Calculated properties

Si(111) slab with H atoms on the remaining surface sites, band of the antisymmetric Si-H stretch of SiH2 bonded to two Si (one mode per cell) at the reacting site after the step Si2H6(g) → Si2H5* + H* (at two neighbouring top atoms (bare Si and bare Si)), supercell cross-section 1.2 nm² / r2SCAN+rVV10 (remark: not checked against measurements; the product may have lower forms) / infrared intensity (per cell, field normal to the surface): 0.0 km/mol
SiO2(101) (α-cristobalite, 4.9 single silanols/nm²), band of the wag of OH2 bonded to La (mixed with the rock of OH2 bonded to La; one mode per cell) at the reacting site before the step La-O-H* + HfCl4 → La-O-HfCl3* + HCl (earlier: LaCp3 binds at O-H and loses Cp as CpH, then H2O replaces the grafted group's Cp with OH, releasing CpH (twice)), supercell cross-section 1.6 nm² / r2SCAN+rVV10 (remark: not checked against measurements; other bonds also changed, which the equation doesn't show; less sure, as it couples to atoms that were held) / infrared intensity (per cell, field normal to the surface): 16 km/mol
bare InP(110), band of the In-O stretch of O bonded to In and Mo (one mode per cell) at the reacting site after the step MoO2Cl2 → MoO2Cl* + Cl*, 1.5 nm² cell / DFT-PBEsol (remark: not checked against measurements; the product may have lower forms) / infrared intensity (per cell, field normal to the surface): 0.1 km/mol
bare Mo(110) surface, band of the in-plane vibration of H bonded to three Mo (mixed with the up-and-down vibration of H bonded to three Mo; 2 modes per cell) at the reacting site after the step Me* → CH2* + H* (earlier: Me is adsorbed alone), supercell cross-section 1.1 nm² / DFT-PBEsol (remark: not checked against measurements; the product may have lower forms) / infrared intensity (per cell, field normal to the surface): 0.4 km/mol
β-Si3N4(0001) covered with NH2 (6.0 nm⁻²) and NH (6.0 nm⁻²), band of the skeletal bend at C bonded to O and Ru (mixed with the skeletal bend at Ru bonded to six C and N; 2 modes per cell) at the reacting site after the step Ru(dmbd)(CO)3 → Ru(dmbd)(CO)2* + CO (dmbd = 2,3-dimethylbutadiene), supercell cross-section 1.5 nm² / r2SCAN+rVV10 (remark: not checked against measurements; the product may have lower forms; less sure, as it couples to atoms that were held) / infrared intensity (per cell, field normal to the surface): 0.3 km/mol
hydroxylated monoclinic HfO2(-111), with 2.3 terminal OH and 2.3 bridging OH per nm², band of the symmetric C-H stretch of CH3 bonded to In (2 modes per cell) at the reacting site after the step O-H* + InMe3 → O-InMe2* + CH4, 1.3 nm² cell / r2SCAN+rVV10 (remark: not checked against measurements; noisy force constants; the product may have lower forms) / infrared intensity (per cell, field normal to the surface): 6.5 km/mol
amorphous InGaZnO4 slab bearing 6.9 OH per square nanometer of surface, band of the bend of OH bonded to Ga and In (one mode per cell) at the reacting site before the step O-H* + O-Si(SiCl3)Cl2* → (O)2Si(SiCl3)Cl* + HCl (earlier: Si2Cl6 binds at O-H and loses Cl as HCl; SiCl3 = trichlorosilyl), supercell cross-section 1.2 nm² / r2SCAN+rVV10 (remark: not checked against measurements; one small patch, and a learned potential made the glass) / infrared intensity (per cell, field normal to the surface): 1.3 km/mol
Ge(110) slab with H atoms on the remaining surface sites, band of the Ge-H stretch of GeH bonded to three Ge (2 modes per cell) beside the reacting site before the step BH3(g) → BH2* + H* (at two bonded surface atoms (bare Ge and bare Ge)), supercell cross-section 1.4 nm² / DFT-PBEsol (remark: not checked against measurements) / infrared intensity (per cell, field normal to the surface): 29 km/mol
hydroxylated α-Al2O3(0001), with 15.3 bridging OH per nm², band of the bend of OH bonded to two Al (the 2nd highest in wavenumber of 3 such; one mode per cell) at the reacting site before the step O-H* + HfBr4 → O-HfBr3* + HBr, 1.4 nm² cell / r2SCAN+rVV10 (remark: not checked against measurements; less sure, as it couples to atoms that were held) / infrared intensity (per cell, field normal to the surface): 0.0 km/mol
(2×2)-O/Ir(111), 0.25 ML in fcc hollow sites, band of the symmetric C-H stretch of CH2 bonded to C and Ir (one mode per cell) at the reacting site after the step Ru(EtCp)2 → C14H17Ru* + H* (Ru(EtCp)2 dissociates at a C-H bond of an ethyl's CH3), supercell cross-section 1.0 nm² / DFT-PBEsol (remark: not checked against measurements; the product may have lower forms) / infrared intensity (per cell, field normal to the surface): 0.5 km/mol
bare Ru(0001) surface, band of the skeletal bend at C bonded to O, two Ru and W (mixed with the skeletal bend at Ru bonded to C, O and 9 Ru; the 3rd highest in wavenumber of 3 such; one mode per cell) at the reacting site before the step W(CO)5* → W(CO)4* + CO* (earlier: W(CO)6 dissociates at its bond to CO), supercell cross-section 1.0 nm² / r2SCAN+rVV10 (remark: not checked against measurements) / infrared intensity (per cell, field normal to the surface): 2.3 km/mol